HSE06 hybrid DFT run on Rb2KAu3Bi2 (space group R-3m) finished: calculated direct gap Eg,dir = 1.640 eV, harmonic average of the effective mass of holes over crystal directions = 0.434 m_e
r2SCAN meta-GGA run on trigonal MgRh2Zn3Si2 (space group P3m1) finished: formation enthalpy = -0.50 eV atom⁻¹